DFT results

We ran DFT (LDA) on monoclinic Au1 C16 Si15 [Cm] (remark: doubtful: the moment doesn't fit the electron count, so bands are partly filled on this k-mesh) and found that its largest local magnetic moment (spin contribution) is 0.461 Bohr magnetons.

When an O(Cl) center (3-fold site) in rhombohedral sodium manganese chloride (Na2Mn3Cl8) [R-3m] (1 out of 16) is calculated with DFT-PBEsol (remark: doubtful), the largest local magnetic moment (spin contribution) is 3.866 Bohr magnetons.

When a 2D form of monoclinic Cu1 Ge1 O3 [C2/m] (1-layer) is calculated with r²SCAN+D3(BJ) (remark: not the ground state), the largest local magnetic moment (spin contribution) is 0.689 Bohr magnetons.

We ran BEEF-vdW on tetragonal manganese rhodium sulfide (MnRh2S4) [I4_1/amd] and found that its largest local magnetic moment (spin contribution) is 4.015 Bohr magnetons.

When tetragonal As1 Mn1 O6 Sr2 [I4/m] is calculated with EV93, the largest local magnetic moment (spin contribution) is 3.553 Bohr magnetons.

When tetragonal iron gallium selenide (FeGa2Se4) [I-42m] is calculated with DFT-HSE06, the largest local magnetic moment (spin contribution) is 3.479 Bohr magnetons.

When monoclinic titanium vanadium oxide (TiVO4) [C2/m] is calculated with AM05, the largest local magnetic moment (spin contribution) is 0.880 Bohr magnetons.

When triclinic H4 Na2 Ni1 O10 Se2 [P-1] is calculated with AK13, the largest local magnetic moment (spin contribution) is 1.722 Bohr magnetons.

When the trigonal Co1 O6 Se1 Sr1 (11-20) surface [P312] (9.7-Å-thick slab) is calculated with r²SCAN+rVV10, the largest local magnetic moment (spin contribution) is 1.943 Bohr magnetons.

We ran DFT-HSE06 on rhombohedral magnesium chromium oxide (MgCrO3) [R-3] and found that its largest local magnetic moment (spin contribution) is 1.977 Bohr magnetons.

We ran DFT-r2SCAN on a Pt(Be) center in wurtzite BeO (1 out of 18) (remark: doubtful: two programs disagree under PBEsol) and found that its largest local magnetic moment (spin contribution) is 1.265 Bohr magnetons.

When a 2D form of hexagonal manganese sulfide (MnS2) [P6_3mc] (4-layer-thick film) is calculated with r²SCAN+rVV10, the largest local magnetic moment (spin contribution) is 3.161 Bohr magnetons.

We ran DFT-HSE06 on orthorhombic vanadium tantalum niobium oxide (V2TaNbO8) [Cmm2] and found that its largest local magnetic moment (spin contribution) is 1.857 Bohr magnetons.

We ran DFT-HSE06 on the (11-20) face of rhombohedral nickel copper fluoride (NiCuF6) [R-3] (9.7-Å-thick slab) and found that its largest local magnetic moment (spin contribution) is 2.209 Bohr magnetons.

When a neutral Ti(i) center in monoclinic magnesium hafnium titanium oxide (MgHfTi2O7) [C2] (33-atom supercell) is calculated with DFT-PBEsol, the largest local magnetic moment (spin contribution) is 0.614 Bohr magnetons.

When the orthorhombic Cl3 F1 K2 V1 (010) surface [Immm] (9.8-Å-thick slab) is calculated with DFT-PBEsol (remark: not the ground state), the largest local magnetic moment (spin contribution) is 2.306 Bohr magnetons.